Simulation summary

formula	symmetry	case	theory	remark	result	experiment
interstitial H at the Σ3 (112)[1-10] symmetric tilt grain boundary in CsCl-type RuAl	-	one solute atom per 0.87 nm²	r²SCAN	not checked against measurements; the host has moments that may be an artifact	Rice-Wang change in the work of separation per solute atom (negative if embrittling) (solute at its most stable site on either fracture surface) -0.75 eV; change in the work of separation per area (solute at its most stable site on either fracture surface) -0.14 J/m²; free-surface segregation energy from an interstitial site in bulk RuAl (negative if bound) (solute at its most stable site on either fracture surface) -1.04 eV	-
SiO2 on Si(001)	-	Si dangling bond (backed by three Si, a model of the Pb1 centre) with added O near the interface, 0.7 Å into the Si from interface 2	HSE	one site in one model; one charge is only metastable; a lower structure may be missing; the passivant also bonds to other atoms; the defect moves or rebonds away from this site; a nearby site is lower; this method missed its lab check	transition level above valence band of Si (0/-1) 1.24 eV	-
Cu	Fm-3m	W-B pair (W on Cu's site and interstitial B), 108-site supercell, 2.04 Å apart, sharing 4 host neighbours, B beside 5 Cu	r²SCAN	-	change in the relaxation volume on pairing 1.1 Å³; largest displacement of a host atom 0.27 Å; Bader charge of W 0.62 e; shortest W-Cu distance 2.54 Å; displacement of W off the lattice site 0.11 Å; Bader charge of B -0.41 e	-
hexagonal tungsten carbide (WC)	P-6m2	copper dopant on a tungsten site, rich conditions defined by equilibrium with the elemental solids or by vacancy formation energies falling to zero, other intermetallic or compound phases disregarded	RPBE on r²SCAN geometries	not checked against measurements	solution energy (W-rich, Cu from bulk Cu) 4.42 eV; solution energy (C-rich, Cu from bulk Cu) 4.01 eV	-
H-covered Si(001)-2×1 with rebonded SB steps	-	reaction Si3H8(g) + H* → Si2H5* + SiH4(g) (exchange with a surface group; the molecule's Si atom gives one of its own H atoms to the leaving group, and takes the surface's) at a surface Si atom that is rebonded to a step, 4.73 nm² cell	r²SCAN+rVV10	-	zero-point correction to the activation barrier (from the adsorbed state) -0.03 eV; zero-point correction to the transition-state energy (relative to the separated reactants) -0.01 eV; zero-point correction to the adsorption energy before reaction 0.02 eV; zero-point correction to the reaction energy (from the separated reactants to the separated products) -0.01 eV	-
a free-standing (011) film of 8 cation layers cut from polar orthorhombic (Pca21) Hf0.5Zr0.5O2	-	polar axis c, Hf and Zr in alternate planes, at +3% biaxial strain, with 1 × (OH⁻ added on the positive face and H⁺ added on the negative face) per 40 Å² cell	PBEsol on r²SCAN+rVV10 geometries	not checked against measurements	surface energy (mean of both faces, relative to the equally strained crystal and free H2O at 0 K) 1.11 J/m²; energy relative to the bulk monoclinic (P21/c) phase without strain and free H2O at 0 K 467.6 meV per cation; energy of the equally strained crystal that it was cut from relative to the bulk monoclinic (P21/c) phase without strain 122.3 meV per cation	-
gas-phase reaction Si(NHiPr)(NMe2)3 → SiH(NMe2)3 + HN=CMe2	-	-	r²SCAN-D4//PBE0-D3(BJ)	not checked against measurements	reaction enthalpy at 298 K 148.2 kJ/mol	-
solid Zn(C8H17N2)2 (C8H17N2 has SMILES C=C([N-]N(C)C)C(C)(C)C)	-	molecular solid, P-1, 2 f.u. per primitive cell	rev-vdW-DF2	this method missed its lab check on differences between like compounds; this functional's sublimation energies depend on the pseudopotentials	static sublimation energy (no vibrations) 118.3 kJ/mol; sublimation enthalpy at 298 K (estimated as the static energy minus 2RT) 113.3 kJ/mol; energy to separate the crystal into unrelaxed molecules 122.7 kJ/mol; energy change of a free molecule on relaxing from its shape in the crystal -4.4 kJ/mol	-
pristine Mo(110)	-	adsorbed product of the step Hf(NMe2)4 → Hf(NMe2)3* + NMe2*, adsorption density 0.89 nm⁻²	r²SCAN on r²SCAN+rVV10 geometries	the product may have lower forms	work function with the adsorbate 2.98 eV	-
amorphous InGaZnO4	-	O atom (bonded to 3 In and 1 Zn; 2.37 Å from the defect) at interstitial H (charge -1; as H on metal; nearest metals Zn at 1.8 Å, In at 1.8 Å, In at 2.6 Å, In at 3.2 Å and Ga at 3.3 Å)	r²SCAN	such values missed their lab check; a learned potential made the glass; usually not the lowest form at this charge; includes a lasting rearrangement of the glass	quadrupole coupling C_Q of ¹⁷O -3.28 MHz; field-gradient asymmetry η 0.61	-
ScPtGa	Pnma	r2SCAN structure, axes b < a < c	r²SCAN + Boltzmann transport with a constant relaxation time	this method missed its lab check on Hall coefficients for a constant mean free path; a component's sign depends on the scattering that is assumed; so anisotropic that a polycrystal's value can lie far from the mean	ordinary weak-field Hall coefficient at 295 K (negative if electron-like) (field along a) 5.48 ×10⁻¹⁰ m³/C; ordinary weak-field Hall coefficient at 295 K (negative if electron-like) (field along b) 1.84 ×10⁻¹⁰ m³/C; ordinary weak-field Hall coefficient at 295 K (negative if electron-like) (field along c) 1.08 ×10⁻¹⁰ m³/C; ordinary weak-field Hall coefficient at 295 K (negative if electron-like) (averaged over directions) 2.80 ×10⁻¹⁰ m³/C	-
a (001) superlattice of rutile TiO2 and HfO2	-	5 and 1 cation planes in turn, stress-free, space group C2/m, the ideal rutile cell's axes a ≤ b	PBEsol on r²SCAN+rVV10 geometries	not checked against measurements; the rutile cell can't hold a distortion that may lower it	mean Born effective charge of O along a -3.00 e; mean Born effective charge of O along b -3.00 e; mean Born effective charge of O along c -3.63 e	-
cleavage by aqueous H3PO4 of the Ti–N bond in a Ti(OH)3-NH2 cluster modeling the oxidized surface of titanium nitride	-	explicit solvation by 3 further H2O, 1 mol dm⁻³ etchant, mechanism in which the metal first coordinates the new ligand	B3LYP-D4/C-PCM	this method missed its lab check; the metal has fewer neighbors than in many solids, so may react far more easily than its film; the metal may hold too few waters; ωB97M-V's barriers on metals are below measured ones	Gibbs energy rise at 25 °C (between the two points that set ωB97M-V's barrier) 46.6 kJ/mol	-
near-interfacial H_i defect in an a-ZrO2/a-SiO2 stack	-	within amorphous SiO2, 0.8 Å off interface 1, attached to 1 O in charge state q = +1, to 1 Zr in charge state q = -1, electron chemical potential at the VBM of a-ZrO2, H2 molecules as reference	HSE	one site in one model; its depth differs with its charge; not checked against measurements	formation energy (charge +1) -3.12 eV	-
α-cristobalite SiO2(101) with 4.9 single silanols per nm²	-	Si atom (in C2H8NSi; bonded to 2 H and N, and to O of the surface) of the adsorbed product of the step O-SiH(NMe2)2* → O-SiH2(NMe2)* + MeN=CH2 (earlier: SiH(NMe2)3 binds at O-H and loses NMe2 as HNMe2), coverage 0.61 per nm²	PBEsol ΔSCF on r²SCAN+rVV10 geometries	not checked against measurements; the product may have lower forms	core-level Si 2p3/2 binding-energy shift (relative to Si bonded to H and 3 N in gaseous SiH(NMe2)3) 1.36 eV	-
TiN(111), with a full layer of O in the places of the next N, and H on one O in three	-	reaction O-H* + MoO2Br2 → O-MoO2Br* + HBr, 0.93 nm² cell, gas at 10 Pa	transition-state theory on r²SCAN+rVV10	this method missed its lab check on sticking probabilities; crowded by its periodic images; the adsorbed molecule is an ion; the path was followed in a higher electronic state	Arrhenius activation energy of the reaction from the adsorbed state (250 °C) 0.99 eV; log10 of the prefactor of the reaction from the adsorbed state in s⁻¹ (250 °C) 12.5; log10 of the rate constant of the reaction from the adsorbed state in s⁻¹ (250 °C) 3.0	-
gaseous AlMe(NCO)	-	name: (isocyanato)(methyl)aluminium	ωB97M-V//ωB97X-D3(BJ)	not checked against measurements	vertical ionization energy 7.60 eV; adiabatic ionization energy 6.68 eV; vertical electron affinity 1.20 eV; adiabatic electron affinity 1.62 eV; anion vertical detachment energy 1.93 eV	-
clean m-ZrO2(-111)	-	F atom (bonded to Zr of the surface) of reacted hexafluorobutadiene (split into C4F4 (on O and Zr) and 2 × F (on Zr)), adsorption density 0.75 nm⁻²	r²SCAN on r²SCAN+rVV10 geometries	other products may be lower	Bader charge of F (ground state) -0.71 e; Bader charge of F (with the core hole, counting its charge) 0.02 e; adsorbate's gain of Bader electrons with the core hole (which overstates the charge transfer) 0.22	-
VSi2	P6222	(10-11) surface, outer planes as cut: VSi/Si/Si2/Si at depths of 0.0/0.5/1.1/1.7 Å	RPBE//rev-vdW-DF2	not checked against measurements	work function 4.07 eV	VSi2 (P6222): work function 3.2 eV (298 K)
Pca21-phase HfO2 with tin on 3.12% of its cation sites and charge-uncompensated vacancies on 1.56% of its O sites	-	no applied stress, one SQS realization with cell contents Hf31SnO63	GGA-PBEsol	not checked against measurements	Hill bulk modulus 206 GPa; Hill shear modulus 107 GPa	-
P42/nmc tetragonal HfO2, Nd on 6.25% of cation sites, compensating O vacancies on 1.56% of O sites	-	no applied stress, one SQS realization with cell contents Hf30Nd2O63	DFT-LDA	not checked against measurements; the tetragonal cell is distorted, and is tetragonal only on average	shortest edge of the pseudocubic cell 5.055 Å; middle edge of the pseudocubic cell 5.058 Å; longest edge of the pseudocubic cell 5.091 Å	-
Cl substituting for Al at the Σ11 (113)[1-10] symmetric tilt grain boundary in L12 Al3Sc	-	1.81 at/nm² of solute	LAK + Landauer transport	the same calculation in r2SCAN missed its lab check on pure metals' clean boundaries; may not be converged	specific resistance added to the clean boundary's -0.15 fΩ m²; specific resistance 1.62 fΩ m²; mean electron reflection probability 48.1 %; Landauer conductance per area 0.2963 ×10¹⁵ S/m²	-
S in place of one Si atom in the top plane of the Ru/Si-terminated CsCl-type RuSi(110) surface	-	S relaxes off the site	r²SCAN+rVV10 on rescaled rev-vdW-DF2 geometries	the same calculation in rev-vdW-DF2 missed its lab check on pure metals	substitution energy (S taken from gaseous H2S minus H2, Si returned to solid Si) 0.45 eV; segregation energy (from the like site 4.2 Å deep, negative if this site is favored) -1.99 eV	-
amorphous Ga-Zn oxide (Ga:Zn = 2:1)	-	O vacancy holding one H (charge 0; as H on metal; the missing O was bonded to 2 Ga and 1 Zn; nearest metals Ga at 1.6 Å, Ga at 1.8 Å, Zn at 2.1 Å, Ga at 3.2 Å and Ga at 3.3 Å)	r²SCAN	not checked against measurements; a learned potential made the glass; this form is never the stable one in HSE06	standard deviation of the whole ESR pattern from In, Ga and H hyperfine splittings 52.3 mT; standard deviation of the whole ESR pattern from In, Ga and H hyperfine splittings (without the nucleus that adds most) 32.1 mT; participation ratio of the spin (as a share of a cell of about 170 atoms) 0.048	-
wurtzite AlN with Hf replacing Al at the 180° domain wall on (21-30)	-	kinked IDB*, kink spacing 2½ cells, migrating by kink motion, charge state +1, one defect per 123 Å² of wall	HSE06 on r²SCAN+rVV10 geometries	not checked against measurements	barrier for the same area of wall without the defect 1.497 eV	-
missing O atom with H added, near the boundary of amorphous SiO2 on amorphous InGaZnO4 (model 2)	-	at a depth of 6.6 Å in amorphous InGaZnO4 from interface 1	HSE	one site in one model; the passivant doesn't stay bonded at the defect	net spin moment (charge state +2) 1 μB; length of the H atom's shortest bond, to O (charge state +2) 1.02 Å; intrinsic atomic orbital (IAO) charge of the H atom (charge state +2) 0.37 e; largest Hirshfeld spin of one atom, on Ga (charge state +2) 0.33 μB	-
Pt grown pseudomorphically on TiN(111), with O filling all sites of the next N layer	-	-	r²SCAN+rVV10	-	biaxial misfit strain (positive if stretched) (against its own fcc (111)) 7.6 %	-
alpha-alumina	R-3c	strontium dopant on an aluminum site, 1E20 defects/cm3 of charge -1, Sr relaxes away from the ideal site, no phonon scattering by carriers, direction-averaged	PBEsol (partly with r²SCAN force constants) + T-matrix and Boltzmann transport	the same calculation in r2SCAN missed its lab check on dopants that give free carriers; the defect's scattering is probably a little low	lattice thermal conductivity at 200 K 41.6 W/(m K); lattice thermal conductivity at 400 K 19.5 W/(m K); lattice thermal conductivity at 600 K 13.5 W/(m K)	-
gaseous WI3	-	name: tungsten triiodide	ωB97X-D3(BJ)	-	W-I distance (center to ligand) 2.557 Å; I-W-I angle 120 degrees	-
monoclinic hafnium oxide	P21/c	molybdenum dopant on a hafnium site, charge +2, defect conc. 1E20 cm-3, w/o free-carrier scattering	HSE06 (partly with r²SCAN force constants) + T-matrix and Boltzmann transport	the same calculation in r2SCAN missed its lab check on dopants that give free carriers; the host's anharmonic force constants fit less well than usual	mean phonon-defect scattering rate from the mass change alone (1.5 THz) 0.24 ns⁻¹; mean phonon-defect scattering rate from the mass change alone (2 THz) 0.80 ns⁻¹; mean phonon-defect scattering rate from the mass change alone (3 THz) 5.7 ns⁻¹; mean phonon-defect scattering rate from the mass change alone (4 THz) 23 ns⁻¹; mean phonon-defect scattering rate from the mass change alone (6 THz) 35 ns⁻¹; mean phonon-defect scattering rate from the mass change alone (8 THz) 50 ns⁻¹	-
In-Ga-Zn oxide (amorphous, 1:2:1 metal atomic ratio)	-	O atom (bonded to 2 In and 2 Ga; to 2 In and 1 Ga without the defect; 3.05 Å from the defect) at an O vacancy holding two H (charge +2; as one H on metal and a hydroxyl; the missing O was bonded to 2 In, 1 Ga and 1 Zn; nearest metals Zn at 2.0 Å, Ga at 2.1 Å, In at 2.5 Å, In at 2.9 Å and Ga at 3.2 Å)	HSE06 on r²SCAN geometries	such values missed their lab check; a learned potential made the glass	quadrupole coupling C_Q of ¹⁷O -3.58 MHz	-
perovskite NaTaO3	-	(001) film at -2% biaxial strain, space group Pnma, pseudocubic axes a ≤ b	r²SCAN+rVV10	not checked against measurements	lattice constant a 3.790 Å; lattice constant b 3.790 Å; lattice constant c 3.907 Å; volume per formula unit 56.12 Å³; mean bond angle at the anions that join octahedra 153.1 degrees	-